{"compound": "Hf5SnSb2", "space_group": "I4/mcm", "system": "(101) surface, 12.5 Å film", "method": "HSE", "electronic density of states near the Fermi level (within about 0.2 eV) [states/eV per atom]": 0.513}
{"compound": "Mg2Au3Ag4 intermetallic", "space_group": "C2/m, no. 12", "system": "(100) surface, d_slab = 8.7 Å", "method": "HSE12s+SOC", "electronic density of states near the Fermi level (within about 0.2 eV) [states/eV per atom]": 0.259}